Formula; Symmetry; Method; Volume [Å³ per atom]
NbCo2B2; Fmmm; optB86b-vdW; 9.6
Zn2SeTe; I-42d, no. 122; DFT (r2SCAN); 25.5